Computed values

| formula | space group | method | ΔE_f [eV per atom] |
|---|---|---|---|
| monoclinic ZrPO4 | Cm | DFT (r2SCAN) | -3.0 |